First-principles data

Mg₁₇Sr₂ (P6₃/mmc), T/K = 600 by r²SCAN -> size of cubic forces relative to harmonic forces in per cent for classical thermal motion 28, Γ_4ph as a percentage of Γ_total for heat-carrying phonons 10, percentage contribution of tunneling to thermal conductivity 29
L10 CuNi, T/K = 300 by r²SCAN -> size of cubic forces relative to harmonic forces in per cent for classical thermal motion 17, Γ_4ph as a percentage of Γ_total for heat-carrying phonons 13, percentage contribution of tunneling to thermal conductivity 1
M-fergusonite samarium niobate, T/K = 600 by r²SCAN -> size of cubic forces relative to harmonic forces in per cent for classical thermal motion 20, Γ_4ph as a percentage of Γ_total for heat-carrying phonons 19, percentage contribution of tunneling to thermal conductivity 26
MoSeTe₃W (P3m1), T/K = 300 by r2SCAN+rVV10 -> size of cubic forces relative to harmonic forces in per cent for classical thermal motion 13, Γ_4ph as a percentage of Γ_total for heat-carrying phonons 3, percentage contribution of tunneling to thermal conductivity 0.00
Cu₃La₃Sb₄ (I4̄3d), T/K = 600 by r²SCAN -> size of cubic forces relative to harmonic forces in per cent for classical thermal motion 23, Γ_4ph as a percentage of Γ_total for heat-carrying phonons 12, percentage contribution of tunneling to thermal conductivity 21
W2O3(PO4)2 (Pnma), at 300 K by r²SCAN -> size of cubic forces relative to harmonic forces in per cent for classical thermal motion 13, Γ_4ph as a percentage of Γ_total for heat-carrying phonons 20, percentage contribution of tunneling to thermal conductivity 15
LiBaSb (P63/mmc), at 600 K by r2SCAN+rVV10 -> size of cubic forces relative to harmonic forces in per cent for classical thermal motion 25, Γ_4ph as a percentage of Γ_total for heat-carrying phonons 31, percentage contribution of tunneling to thermal conductivity 4
scheelite-type praseodymium arsenate, T/K = 300 by r²SCAN -> size of cubic forces relative to harmonic forces in per cent for classical thermal motion 14, Γ_4ph as a percentage of Γ_total for heat-carrying phonons 3, percentage contribution of tunneling to thermal conductivity 3
CdCu₂S₄Si (Pmn2₁), T/K = 600 by r²SCAN -> size of cubic forces relative to harmonic forces in per cent for classical thermal motion 29, Γ_4ph as a percentage of Γ_total for heat-carrying phonons 23, percentage contribution of tunneling to thermal conductivity 11
Ba₂H₁₀Mg₃ (C2/m), T/K = 300 by r²SCAN -> size of cubic forces relative to harmonic forces in per cent for classical thermal motion 21, Γ_4ph as a percentage of Γ_total for heat-carrying phonons 8, percentage contribution of tunneling to thermal conductivity 8
In₂SSe₂ (C2/m), T/K = 600 by r2SCAN+rVV10 -> size of cubic forces relative to harmonic forces in per cent for classical thermal motion 29, Γ_4ph as a percentage of Γ_total for heat-carrying phonons 15, percentage contribution of tunneling to thermal conductivity 14
GaInSe₃TeZn (P1), T/K = 300 by r2SCAN+rVV10 -> size of cubic forces relative to harmonic forces in per cent for classical thermal motion 19, Γ_4ph as a percentage of Γ_total for heat-carrying phonons 9, percentage contribution of tunneling to thermal conductivity 1
yttrium orthoaluminate (Pnma), T/K = 600 by r²SCAN -> size of cubic forces relative to harmonic forces in per cent for classical thermal motion 16, Γ_4ph as a percentage of Γ_total for heat-carrying phonons 7, percentage contribution of tunneling to thermal conductivity 17
Cd₄MgSe₅ (I4̄), T/K = 300 by r2SCAN+rVV10 -> size of cubic forces relative to harmonic forces in per cent for classical thermal motion 23, Γ_4ph as a percentage of Γ_total for heat-carrying phonons 22, percentage contribution of tunneling to thermal conductivity 3
Al₄Ba₃O₉ (P1̄), T/K = 300 by r²SCAN -> size of cubic forces relative to harmonic forces in per cent for classical thermal motion 16, Γ_4ph as a percentage of Γ_total for heat-carrying phonons 9, percentage contribution of tunneling to thermal conductivity 15
AsIn₄P₃ (P4̄3m), T/K = 300 by r2SCAN+rVV10 -> size of cubic forces relative to harmonic forces in per cent for classical thermal motion 18, Γ_4ph as a percentage of Γ_total for heat-carrying phonons 29, percentage contribution of tunneling to thermal conductivity 0.00